According to r²SCAN+rVV10 shifted to the HSE06 gap, rubidium beryllium phosphide (RbBeP) (space group C2/m, #12) has a long-wavelength limit of the optical refractive index n_∞ of 2.32, a high-frequency dielectric constant ε_∞ of 5.37, an optical constant n at 589 nm of 2.53, a Δn (long-wavelength limit) of 0.429, a Δn(589 nm) of 0.621 and an Abbe number (ν_d) of 7.0. At the r²SCAN+U+rVV10 shifted to the HSE06 gap level, CsHg2MnCl8 (space group P-1) shows a long-wavelength limit of the optical refractive index n_∞ of 1.90, a high-frequency dielectric constant ε_∞ of 3.62, an optical constant n at 589 nm of 1.99, a Δn (long-wavelength limit) of 0.291, a Δn(589 nm) of 0.357 and a direct-transition absorption onset at α = 1 × 10⁴ cm⁻¹ of 2.68 eV. According to r²SCAN+rVV10 shifted to the HSE06 gap, Fr3Sb (space group Fm-3m) has a long-wavelength limit of the optical refractive index n_∞ of 2.89, a high-frequency dielectric constant ε_∞ of 8.36, an optical constant n at 589 nm of 3.52, a direct-transition absorption onset at α = 1 × 10⁴ cm⁻¹ of 1.15 eV, a calculated E_onset − E_g of 0.50 eV and a direct-transition absorption onset at α = 10 × 10⁴ cm⁻¹ of 1.65 eV. At the r²SCAN+U+rVV10 shifted to the HSE06 gap level, ordered VOI0.5Br0.5 (space group Pmm2, #25) shows a long-wavelength limit of the optical refractive index n_∞ of 2.23, a high-frequency dielectric constant ε_∞ of 4.99, an optical constant n at 589 nm of 2.45, a Δn (long-wavelength limit) of 0.231, a Δn(589 nm) of 0.440 and a direct-transition absorption onset at α = 1 × 10⁴ cm⁻¹ of 2.06 eV. At the r²SCAN shifted to the HSE06 gap level, Sr2BiGaO6 (space group P21/c) shows a long-wavelength limit of the optical refractive index n_∞ of 2.19, a high-frequency dielectric constant ε_∞ of 4.78, an optical constant n at 589 nm of 2.40, a Δn (long-wavelength limit) of 0.018, a Δn(589 nm) of 0.013 and a direct-transition absorption onset at α = 1 × 10⁴ cm⁻¹ of 2.42 eV. According to r²SCAN+rVV10 shifted to the HSE06 gap, C4H14Cl4CuN2 (space group P2_1/c, #14) has a long-wavelength limit of the optical refractive index n_∞ of 1.74, a high-frequency dielectric constant ε_∞ of 3.04, an optical constant n at 589 nm of 1.79, a Δn (long-wavelength limit) of 0.021, a Δn(589 nm) of 0.040 and an Abbe number (ν_d) of 15. According to r²SCAN+rVV10 shifted to the HSE06 gap, C14H16O2 (space group P-1, #2) has a long-wavelength limit of the optical refractive index n_∞ of 1.69, a high-frequency dielectric constant ε_∞ of 2.85, an optical constant n at 589 nm of 1.71, a Δn (long-wavelength limit) of 0.122, a Δn(589 nm) of 0.134 and an Abbe number (ν_d) of 48. According to r²SCAN+rVV10 shifted to the HSE06 gap, TlPdUSe3 (space group Cmcm) has a long-wavelength limit of the optical refractive index n_∞ of 4.05, a high-frequency dielectric constant ε_∞ of 16.4, an optical constant n at 589 nm of 3.26, a Δn (long-wavelength limit) of 0.641, a Δn(589 nm) of 0.218 and a direct-transition absorption onset at α = 1 × 10⁴ cm⁻¹ of 0.73 eV. According to r²SCAN shifted to the HSE06 gap, SrGe2O5 (space group C2/c, #15) has a long-wavelength limit of the optical refractive index n_∞ of 1.83, a high-frequency dielectric constant ε_∞ of 3.36, an optical constant n at 589 nm of 1.86, a Δn (long-wavelength limit) of 0.035, a Δn(589 nm) of 0.037 and an Abbe number (ν_d) of 47. According to r²SCAN shifted to the HSE06 gap, kesterite Ag2ZnGeSe4 has a long-wavelength limit of the optical refractive index n_∞ of 2.76, a high-frequency dielectric constant ε_∞ of 7.64, an optical constant n at 589 nm of 3.13, a Δn (long-wavelength limit) of 0.023, a Δn(589 nm) of 0.109 and a direct-transition absorption onset at α = 1 × 10⁴ cm⁻¹ of 1.39 eV. According to r²SCAN+U shifted to the HSE06 gap, NaCr3O8 (space group C2/m) has a long-wavelength limit of the optical refractive index n_∞ of 2.17, a high-frequency dielectric constant ε_∞ of 4.72, an optical constant n at 589 nm of 2.30, a Δn (long-wavelength limit) of 0.042, a Δn(589 nm) of 0.083 and an Abbe number (ν_d) of 11. At the r²SCAN shifted to the HSE06 gap level, Cs2H2P2O7 (space group C2/c, #15) shows a long-wavelength limit of the optical refractive index n_∞ of 1.56, a high-frequency dielectric constant ε_∞ of 2.43, an optical constant n at 589 nm of 1.57, a Δn (long-wavelength limit) of 0.031, a Δn(589 nm) of 0.032 and an Abbe number (ν_d) of 79. At the r²SCAN shifted to the HSE06 gap level, CuTh2(PO4)3 (space group C2/c) shows a long-wavelength limit of the optical refractive index n_∞ of 1.74, a high-frequency dielectric constant ε_∞ of 3.02, an optical constant n at 589 nm of 1.76, a Δn (long-wavelength limit) of 0.017, a Δn(589 nm) of 0.016 and an Abbe number (ν_d) of 52. At the r²SCAN+U shifted to the HSE06 gap level, BaCoP2O7 (space group P-1, #2) shows a long-wavelength limit of the optical refractive index n_∞ of 1.68, a high-frequency dielectric constant ε_∞ of 2.84, an optical constant n at 589 nm of 1.70, a Δn (long-wavelength limit) of 0.025, a Δn(589 nm) of 0.027 and an Abbe number (ν_d) of 66. At the r²SCAN+rVV10 shifted to the HSE06 gap level, InSeCl (space group P2_1/c, #14) shows a long-wavelength limit of the optical refractive index n_∞ of 2.29, a high-frequency dielectric constant ε_∞ of 5.25, an optical constant n at 589 nm of 2.42, a Δn (long-wavelength limit) of 0.101, a Δn(589 nm) of 0.105 and an Abbe number (ν_d) of 13. At the r²SCAN+U shifted to the HSE06 gap level, sodium iron fluoride (Na2FeF6) (space group I4/mmm, #139) shows a long-wavelength limit of the optical refractive index n_∞ of 1.63, a high-frequency dielectric constant ε_∞ of 2.67, an optical constant n at 589 nm of 1.75, a Δn (long-wavelength limit) of 0.132, a Δn(589 nm) of 0.204 and a direct-transition absorption onset at α = 1 × 10⁴ cm⁻¹ of 1.97 eV. At the r²SCAN shifted to the HSE06 gap+SOC level, Na3BaSr2BiSb2 (space group Amm2, #38) shows a long-wavelength limit of the optical refractive index n_∞ of 3.00, a high-frequency dielectric constant ε_∞ of 9.02, an optical constant n at 589 nm of 3.88, a Δn (long-wavelength limit) of 0.028, a Δn(589 nm) of 0.758 and a direct-transition absorption onset at α = 1 × 10⁴ cm⁻¹ of 1.33 eV. According to r²SCAN+rVV10 shifted to the HSE06 gap, ordered CsK0.5Na0.5Se (space group Ibam, #72) has a long-wavelength limit of the optical refractive index n_∞ of 1.95, a high-frequency dielectric constant ε_∞ of 3.80, an optical constant n at 589 nm of 2.05, a Δn (long-wavelength limit) of 0.028, a Δn(589 nm) of 0.032 and an Abbe number (ν_d) of 13. At the r²SCAN shifted to the HSE06 gap level, LaGd(PO4)2 (space group I-4m2, #119) shows a long-wavelength limit of the optical refractive index n_∞ of 1.69, a high-frequency dielectric constant ε_∞ of 2.86, an optical constant n at 589 nm of 1.70, a Δn (long-wavelength limit) of 0.068, a Δn(589 nm) of 0.070 and an Abbe number (ν_d) of 85. According to r²SCAN+U+rVV10 shifted to the HSE06 gap, C10H26Co3N4O20P4 (space group P-1, #2) has a long-wavelength limit of the optical refractive index n_∞ of 1.67, a high-frequency dielectric constant ε_∞ of 2.80, an optical constant n at 589 nm of 1.69, a Δn (long-wavelength limit) of 0.101, a Δn(589 nm) of 0.109 and an Abbe number (ν_d) of 51. At the r²SCAN+U shifted to the HSE06 gap level, sodium manganese iron oxide (Na2MnFeO4) (space group P2/m, #10) shows a long-wavelength limit of the optical refractive index n_∞ of 2.04, a high-frequency dielectric constant ε_∞ of 4.18, an optical constant n at 589 nm of 2.17, a Δn (long-wavelength limit) of 0.389, a Δn(589 nm) of 0.567 and a direct-transition absorption onset at α = 1 × 10⁴ cm⁻¹ of 2.64 eV. At the r²SCAN shifted to the HSE06 gap level, cubic perovskite LiSrH3 shows a long-wavelength limit of the optical refractive index n_∞ of 2.00, a high-frequency dielectric constant ε_∞ of 4.02, an optical constant n at 589 nm of 2.08, an Abbe number (ν_d) of 18, a direct-transition absorption onset at α = 1 × 10⁴ cm⁻¹ of 3.96 eV and a calculated E_onset − E_g of 1.19 eV. According to r²SCAN+rVV10 shifted to the HSE06 gap, ordered Hg0.25Cd0.75S (space group P-43m, #215) has a long-wavelength limit of the optical refractive index n_∞ of 2.42, a high-frequency dielectric constant ε_∞ of 5.88, an optical constant n at 589 nm of 2.64, a direct-transition absorption onset at α = 1 × 10⁴ cm⁻¹ of 1.68 eV, a calculated E_onset − E_g of 0.02 eV and a direct-transition absorption onset at α = 10 × 10⁴ cm⁻¹ of 2.90 eV. According to r²SCAN shifted to the HSE06 gap, KAgF3 (space group Pnma) has a long-wavelength limit of the optical refractive index n_∞ of 2.13, a high-frequency dielectric constant ε_∞ of 4.54, an optical constant n at 589 nm of 2.68, a Δn (long-wavelength limit) of 0.455, a Δn(589 nm) of 0.878 and a direct-transition absorption onset at α = 1 × 10⁴ cm⁻¹ of 2.29 eV. At the r²SCAN+rVV10 shifted to the HSE06 gap level, cesium thallium bismuth bromide (CsTl2BiBr6) (space group R3, #146) shows a long-wavelength limit of the optical refractive index n_∞ of 2.01, a high-frequency dielectric constant ε_∞ of 4.05, an optical constant n at 589 nm of 2.10, a Δn (long-wavelength limit) of 0.014, a Δn(589 nm) of 0.016 and an Abbe number (ν_d) of 15. According to r²SCAN shifted to the HSE06 gap, calcium bismuth oxide (CaBi2O4) (space group C2/m, #12) has a long-wavelength limit of the optical refractive index n_∞ of 2.15, a high-frequency dielectric constant ε_∞ of 4.61, an optical constant n at 589 nm of 2.23, a Δn (long-wavelength limit) of 0.146, a Δn(589 nm) of 0.160 and an Abbe number (ν_d) of 19. At the r²SCAN+U+rVV10 shifted to the HSE06 gap level, calcium iron chloride (CaFe2Cl6) (space group C2/m, #12) shows a long-wavelength limit of the optical refractive index n_∞ of 1.81, a high-frequency dielectric constant ε_∞ of 3.27, an optical constant n at 589 nm of 1.84, a Δn (long-wavelength limit) of 0.063, a Δn(589 nm) of 0.070 and an Abbe number (ν_d) of 35. At the r²SCAN+rVV10 shifted to the HSE06 gap level, TlAg2AsCl6 (space group R3, #146) shows a long-wavelength limit of the optical refractive index n_∞ of 2.11, a high-frequency dielectric constant ε_∞ of 4.44, an optical constant n at 589 nm of 2.20, a Δn (long-wavelength limit) of 0.006, a Δn(589 nm) of 0.009 and an Abbe number (ν_d) of 17. At the r²SCAN+rVV10 shifted to the HSE06 gap level, C4H4ClNOS (space group P2_1/c, #14) shows a long-wavelength limit of the optical refractive index n_∞ of 1.80, a high-frequency dielectric constant ε_∞ of 3.25, an optical constant n at 589 nm of 1.85, a Δn (long-wavelength limit) of 0.352, a Δn(589 nm) of 0.393 and an Abbe number (ν_d) of 20. At the r²SCAN shifted to the HSE06 gap level, ordered Cd0.5Zn0.5O (space group Cmc2_1, #36) shows a long-wavelength limit of the optical refractive index n_∞ of 2.21, a high-frequency dielectric constant ε_∞ of 4.90, an optical constant n at 589 nm of 2.28, a Δn (long-wavelength limit) of 0.031, a Δn(589 nm) of 0.156 and a direct-transition absorption onset at α = 1 × 10⁴ cm⁻¹ of 1.43 eV. At the r²SCAN shifted to the HSE06 gap+SOC level, Ac2NHTe (space group I-4m2) shows a long-wavelength limit of the optical refractive index n_∞ of 2.64, a high-frequency dielectric constant ε_∞ of 6.98, an optical constant n at 589 nm of 2.86, a Δn (long-wavelength limit) of 0.034, a Δn(589 nm) of 0.011 and a direct-transition absorption onset at α = 1 × 10⁴ cm⁻¹ of 1.98 eV. According to r²SCAN+rVV10 shifted to the HSE06 gap, CaCm2Te4 (space group P2/m, #10) has a long-wavelength limit of the optical refractive index n_∞ of 2.82, a high-frequency dielectric constant ε_∞ of 7.96, an optical constant n at 589 nm of 3.52, a Δn (long-wavelength limit) of 0.184, a Δn(589 nm) of 0.533 and a direct-transition absorption onset at α = 1 × 10⁴ cm⁻¹ of 1.96 eV.